DFT results

| crystal | space group | case | method | remark | result |
|---|---|---|---|---|---|
| GeSbF5 | No. 1 | - | r2SCAN and r2SCAN+rVV10 | signs depend on the cell's orientation | ionic contribution to the electro-optic coefficient r42 -6.10 pm/V; ionic contribution to the electro-optic coefficient r51 -5.38 pm/V; ionic contribution to the electro-optic coefficient r33 -4.99 pm/V; ionic contribution to the electro-optic coefficient r12 -3.45 pm/V; ionic contribution to the electro-optic coefficient r31 -2.65 pm/V; ionic contribution to the electro-optic coefficient r62 2.25 pm/V |
| okayamalite (Ca2SiB2O7) | - | - | DFT-r2SCAN | - | energy above the convex hull 0.0 meV atom⁻¹; E_coh per atom 6.50 eV per atom; ρ 3.31 g/cm^3 |
| LaYCu2O2Se2 | P4mm | electrons | HSE06+SOC | - | S at carrier concentration 1e+18 cm⁻³ and T = 600 K -444 uV/K; S at carrier concentration 1e+19 cm⁻³ and T = 600 K -252 uV/K; S at carrier concentration 1e+20 cm⁻³ and T = 600 K -105 uV/K |
| VAuAg2S4 | No. 121 | - | DFT-r2SCAN | has imaginary modes; may be too low, without LO-TO splitting | maximum phonon frequency 461 cm⁻¹ |